Simulation summary

cubic Hf3ZrPt4Ge4 (P-43m); r2SCAN (remark: doubtful: it includes the strain energy of another functional's geometry); enthalpy of mixing ΔH_mix from the F-43m end members ZrPtGe and HfPtGe -0.206 meV/atom